Calculated properties

Compound	Symmetry	System	Method	Remark	Result
MoIrCu2Al2	No. 42	-	r2SCAN	-	density 9.402 g/cm³; mean distance to the nearest neighbour 2.412 Å; lattice constant a 4.702 Å; lattice constant b 9.106 Å; lattice constant c 7.742 Å; mean distance from the Mo site to its 13 nearest neighbours 2.801 Å
C9H8BrNO	P-1	at 8 GPa	rVV10	-	calculated smallest direct gap 2.476 eV
Ga3BP4	Amm2	-	HSE06	-	calculated band gap 1.6 eV
CsCdCO3H	No. 187	-	PBEsol	-	energy of formation -1.1 eV per atom
SrCa3Po4	No. 221	-	PET-MAD-S 1.6 (machine-learned potential)	without LO-TO splitting	top optical phonon 136 cm⁻¹
Fe5Co2Sn	I4/mmm	-	r2SCAN	-	transverse speed of sound in a polycrystal 2.915 km/s; elastic Debye temperature 415.6 K
Co7Ni5	Pmm2	-	EAM (force field)	without LO-TO splitting	top optical phonon 318 cm⁻¹
Pt3Fe2Ni2	No. 44	under an applied pressure of 15 GPa	PET-OMat-S (machine-learned potential)	-	volume 12 Å³ per atom
Cs2TiWN4	I-4	-	MACE-MPA-0 (machine-learned potential)	-	volume 20 Å³ per atom
Hf3Pt2NiAl3	P-62m	-	HSE06	-	calculated band gap 0.0 eV
CaAuAs	No. 186	-	SevenNet-l3i5 (machine-learned potential)	-	shear modulus (Hill average) 19.21 GPa; Young's modulus (Hill average) 51.21 GPa; elastic constant C11 116.3 GPa; elastic constant C12 81.15 GPa; elastic constant C13 23.82 GPa; elastic constant C33 48.37 GPa
Mn3Co2Ni7	Pmmm	-	PBEsol	-	longest distance from Mn to its first shell of neighbours 2.491 Å